r²SCAN+rVV10 run on CaLiRbI4 (P21/m, monoclinic) finished: volume per atom = 38.4 Å^3/atom
r²SCAN+rVV10 run on C13H10N4O (P-1) finished: number of 2p electrons per nitrogen atom in filled states = 3.1, mean energy of the filled nitrogen 2p states measured from the valence band edge = -4.54 eV